Simulation summary

When Sr2BaH3O3Br3 (R3) is calculated with DFT-HSE06, the calculated energy gap is 5.58 eV.

When TiPd3Au2 (Cmmm) is calculated with DFT-PBEsol (remark: without LO-TO splitting), the ω_max(Γ) is 228 cm^-1.